crystal & theory & valence band offset (film relative to the substrate) [eV] & conduction band offset (film relative to the substrate) [eV] & experimental value \\
\hline
cubic GaN (110)/monoclinic Ga$_2$O$_3$ (100) & r2SCAN+rVV10 with HSE06 band edges & 2.22 & 1.06 & the interface of GaN with Ga2O3: valence band offset = 1 eV (GaN's edge is the higher, electron-beam evaporated Ga2O3, XPS), conduction band offset = 0.3 eV (Ga2O3's edge is the higher, electron-beam evaporated Ga2O3, XPS) \\